Compound & System & Theory & Remark & Shortest bond length Si-Ni [Å] & Longest bond length Si-Ni [Å] & Bond length Si-Si [Å] & Bond length Si-Cl (to the adsorbate) [Å] \\
\hline
clean (010) face of orthorhombic NiSi (Pnma, shortest axis b) & surface Si atom (bonded to 4 Ni and Si, and to Cl of the adsorbate; level with the adsorbate-free surface's top heavy atom; one of 2 alike) beside intact adsorbed TiCl4, coverage 0.89 per nm² & r2SCAN+rVV10 & the thin slab distorts; the surface is metastable, as it has a lower form; may be in another magnetic state; at best metastable, as a reacted form is lower & 2.25 & 2.41 & 2.47 & 2.19 \\